| Crystal | Space group | System | Method | Remark | Result |
|---|---|---|---|---|---|
| wurtzite AlN:La with 25% cation substitution and La columns running along the c axis | - | stress-free, Al36La12N48 cell | r2SCAN+rVV10 | - | basal-plane static dielectric constant at fixed strain 13.67; κ33 (static, fixed strain) 14.06 |
| Cu2As | P4/nmm | r2SCAN structure | LAK | - | average Fermi velocity 8.41 ×10⁵ m/s |
| bare W(110) | - | reaction C6H6N* + NH3 → aniline + NH2* at a full inhibitor layer of aniline (bound by aniline → C6H6N* + ½ H2; 2.0 per nm²), 1.48 nm² cell, gas at 10 Pa | transition-state theory on rev-vdW-DF2//r2SCAN+rVV10 | r2SCAN+rVV10 missed its lab check on layers' densities and losses; the reference surface relaxed to a lower form | Ea for desorption of the gaseous product (Arrhenius, 250 °C) 1.69 eV; 250 °C desorption rate constant of the gaseous product, as log10(k/s⁻¹) 3.5 |
| amorphous Al2O3 surface with an OH density of 7.2 nm⁻² | - | MoO2Cl2 adsorbed on a full inhibitor layer of chlorotrimethylsilane (bound by SiMe3Cl + H* → SiC3H9* + HCl; 2.7 per nm²), less one molecule per cell,, 1.11 nm² cell | transition-state theory on r2SCAN+rVV10 | not checked against measurements; one patch of a glass that a learned potential made; the slab has a lower form; with estimated vibrations | Ea(molecular desorption, 400 °C) in the Arrhenius rate law 1.17 eV; base-10 logarithm of the Arrhenius A factor for non-dissociative desorption in s⁻¹ at 400 °C 17.8; log10(k_des/s⁻¹) for molecular desorption at 250 °C 6.6; log10(k_des/s⁻¹) for molecular desorption at 400 °C 9.1; log10(k_des/s⁻¹) for molecular desorption at 550 °C 10.7 |
| diamond cubic Si | Fd-3m | Li on Si's site, charge -1, 2 unpaired electrons, no free-carrier scattering, 1e20 defects/cm³, 300 K, relaxation-time approximation | r2SCAN + T-matrix and Boltzmann transport | this method missed its lab check on dopants that give free carriers; leaves out scattering by the defect's spin or reorientation; rough, as its electronic state depends on the k-points; rough, as an atom is too loosely held to be harmonic | ν at 50% cumulative κL 3.5 THz; phonon MFP Λ at κ_cum/κL = 50% 56 nm |
| amorphous In-Zn-O with In:Zn = 1:2 | - | O atom (bonded to 4 Zn; 3.07 Å from the defect) at interstitial H (charge -1; as a hydroxyl; nearest metals In at 2.6 Å, Zn at 2.7 Å, In at 2.8 Å, Zn at 2.8 Å and Zn at 2.9 Å) | HSE06 on r2SCAN geometries | such values missed their lab check; a learned potential made the glass; metals trap two of the electrons, and in HSE06 such forms are almost never as stable as charge +1; includes a lasting rearrangement of the glass | oxygen-17 quadrupolar coupling C_Q 2.42 MHz |
| HfCl4 adsorbed on an amorphous SiO2 surface with 2.1 –OTMS and 2.1 OH per nm² | - | coverage 0.69 per nm², intact | CCSD(T)-corrected RPA+rSE//r2SCAN+rVV10 | not checked against measurements; distant slab atoms move, so it may depend on the cell's size; one small patch, and a learned potential made the glass; the surface is metastable, as it has a lower form | adsorption energy E_ads (negative = exothermic) -1.41 eV |
| clean Mo(110) | - | MoOCl4 adsorbed on a full inhibitor layer of butanal (bound by butanal → C4H7O* + ½ H2; 5.9 per nm²), 1.54 nm² cell, gas at 10 Pa | transition-state theory on rev-vdW-DF2//r2SCAN+rVV10 | not checked against measurements; each molecule is taken to wait as the bound ion; the adsorbed precursor is ionized, so this holds only at about one per cell; with estimated vibrations | log10 of the equilibrium site occupancy (fraction of sites) by the intact molecule at 400 °C, neglecting reactions -1.2 |
| monoclinic HfO2 | P21/c | Al on Hf's site next to a vacancy of O, charge +2, spin 1/2, on the O site with 3 Hf at a mean 2.08 Å, about C1 symmetry, nucleus: Hf with 7 O at 2.03 to 2.25 Å, 4.69 Å from the atom with the most spin | PBEsol on HSE06 geometries | - | Voronoi spin population of the atom 0.003 electrons |
| SiO adsorbed on Al-terminated γ-TiAl(110) | - | - | detailed balance with unit sticking on optB88-vdW//rev-vdW-DF2 | the same calculation in rev-vdW-DF2 missed its lab check on binding energies; some starts fell apart, so it may be short-lived | base-10 logarithm of the desorption rate constant in s⁻¹ at 200 °C -14.9; base-10 logarithm of the desorption rate constant in s⁻¹ at 300 °C -9.4; base-10 logarithm of the desorption rate constant in s⁻¹ at 400 °C -5.6 |
| MeOH adsorbed on bare β-Si3N4(0001) | - | coverage 0.67 per nm², reacted: split into CH3O (on Si) and H (on N), 1 O-H bond opened | RPBE-D3//r2SCAN+rVV10 | not checked against measurements; the surface is metastable, as it has a lower form | reactive chemisorption energy, gas-phase reference (negative = exothermic) -3.47 eV |
| adsorption system AlH3(N(CH3)3) on nickel (111) | - | - | rev-vdW-DF2 | this method missed its lab check on binding energies | ΔG of adsorption at 200 °C and a pressure of 10 Pa, harmonic adsorbate model -1.65 eV; ΔG of adsorption at 300 °C and a pressure of 10 Pa, harmonic adsorbate model -1.39 eV; ΔG of adsorption at 400 °C and a pressure of 10 Pa, harmonic adsorbate model -1.13 eV |